DFT (LDA) gives a neutral Si vacancy (next to 3 Mo, 5 Si and 2 W) in W2MoSi6 in Fmmm (27-atom cell) a DOS near E$_F$ (about ±0.4 eV) of 0.350 states/eV per atom.

optB88-vdW predicts that SnGe in F-43m has a DOS near E$_F$ (about ±0.4 eV) of 0.045 states/eV per atom.

DFT-PBEsol predicts that rocksalt tantalum(IV) carbide has a DOS near E$_F$ (about ±0.4 eV) of 0.319 states/eV per atom.

vdW-DF-cx predicts that Zn substituting for Au (8-fold site) in Ni3Au3Sn2 in R-3m (8.33% Zn) has a DOS near E$_F$ (about ±0.4 eV) of 0.484 states/eV per atom.

DFT-r2SCAN gives As$_\text{Si}$ (next to 1 Mo, 5 Si and 4 W) in W$_3$MoSi$_8$ in Cmmm, orthorhombic (1 out of 24) a DOS near E$_F$ (about ±0.4 eV) of 0.122 states/eV per atom.

SCAN gives Al$_\text{Si}$ (6-fold site) in Ni$_4$GeSi$_3$ in Amm2, orthorhombic (16.7% Al substitution) a DOS near E$_F$ (about ±0.4 eV) of 0.217 states/eV per atom.

PBE+D3(BJ) predicts that InGaSb$_2$ in R3m, rhombohedral (remark: doubtful) has a DOS near E$_F$ (about ±0.4 eV) of 0.053 states/eV per atom.

DFT-PBEsol predicts that rhombohedral elemental antimony (remark: doubtful) has a DOS near E$_F$ (about ±0.4 eV) of 0.172 states/eV per atom.

rVV10 predicts that rock-salt InN in Fm-3m (remark: doubtful) has a DOS near E$_F$ (about ±0.4 eV) of 0.051 states/eV per atom.

r2SCAN+D3(BJ)-ATM predicts that Ti$_\text{Sc}$ in ScZnSi in P$\bar{6}$m2, hexagonal (16.7% Ti substitution) has a DOS near E$_F$ (about ±0.4 eV) of 0.370 states/eV per atom.

r2SCAN+rVV10 gives N$_\text{O}$ (site 4 of 5) in HfWO$_5$ in Pm, monoclinic (10% N substitution) (remark: doubtful) a DOS near E$_F$ (about ±0.4 eV) of 0.195 states/eV per atom.

WC gives Fe$_3$Pt$_6$NiAg$_2$ in C2/m, monoclinic a DOS near E$_F$ (about ±0.4 eV) of 0.847 states/eV per atom, a spin polarization P close to the Fermi level of -53.62 % and a maximum site-projected spin moment of 3.299 μB.